triclinic TiLiNa$_2$Cl$_6$ (space group P1, #1); r²SCAN+U; effective electron mass at 12° to the a* axis 9.0 mₑ; effective mass of electrons at an angle of 24° to [11$\bar{1}$] 21 mₑ; effective mass of electrons at an angle of 8° to the crystallographic c axis 33 mₑ
CsCuScCl5 (space group C2/c); r²SCAN+rVV10; effective mass of electrons at an angle of 4° to the crystallographic c axis 0.88 mₑ; electron effective mass m$_e$* along the b direction 4.5 mₑ; effective electron mass at 4° to the a* axis 5.4 mₑ
monoclinic C$_5$H$_7$N$_2$O$_3$PZn (space group P2$_1$/c, #14); r²SCAN+rVV10; electron effective mass along [001] 2.0 mₑ; electron effective mass m$_e$* along the b direction 6.7 mₑ
triclinic Cr$_2$Rb$_2$O$_7$ (space group P$\bar{1}$, #2); r2SCAN; effective mass of electrons (18° from the normal to the a–c plane) 23 mₑ
SrYMnSe4 (space group P21/m); r²SCAN+rVV10; electron effective mass m$_e$* along the b direction 0.10 mₑ; effective mass of electrons at an angle of 13° to the crystallographic c axis 9.1 mₑ; effective electron mass at 13° to the a* axis 21 mₑ
trigonal Ca$_2$BaO$_3$ (space group P$\bar{3}$m1, #164); r2SCAN; in-plane (ab) electron effective mass 0.51 mₑ; electron effective mass along [001] 1.0 mₑ
orthorhombic HgTl$_2$Cl$_4$ (space group Pbam, #55); r²SCAN+rVV10; electron effective mass along [001] 0.65 mₑ; electron effective mass m$_e$* along the b direction 0.78 mₑ; effective electron mass in the a direction 3.5 mₑ
monoclinic Cu$_5$SbCl$_{12}$ (space group C2/m, #12); r²SCAN+rVV10; electron effective mass m$_e$* along the b direction 16 mₑ; effective mass of electrons at an angle of 2° to the crystallographic c axis 19 mₑ
tetragonal IrCs$_2$Cl$_2$F$_4$ (space group I4/mmm, #139); r²SCAN+rVV10; in-plane (ab) electron effective mass 44 mₑ; electron effective mass along [001] 35 mₑ
tetragonal La$_2$O$_2$Te (space group I4/mmm, #139); r2SCAN; in-plane (ab) electron effective mass 1.5 mₑ; electron effective mass along [001] 3.1 mₑ
triclinic C$_{16}$H$_{15}$Cl$_2$NO$_2$S (space group P$\bar{1}$, #2); r²SCAN+rVV10; effective mass of electrons at an angle of 19° to [111] 1.8 mₑ; effective mass of electrons at an angle of 9° to [1$\bar{1}$$\bar{1}$] 6.2 mₑ
triclinic C$_{11}$H$_{11}$Br$_2$NO$_5$ (space group P$\bar{1}$, #2); r²SCAN+rVV10; effective electron mass in the a direction 3.4 mₑ